Compound, Space group, System, experimental value, Functional, Result
2H-SiGe, -, at 2 gigapascals, "Si0.5Ge0.5 (alloy, amorphous): optical gap = 1.45 eV (film, hydrogenated a-Si,Ge:H, about 50 at.% Ge, glow discharge, Tauc plot)", HSE06@PBE, calculated electronic band gap 0.93 eV
Cd4Hg4Te7Se, P3m1, "+2.4% biaxial strain in the (10-10) plane, other dimensions held", -, SevenNet-l3i5 (machine-learned potential), energy relative to the unstrained structure 9.722 meV atom⁻¹; ⟨σ_∥⟩ (tension positive) 1.712 GPa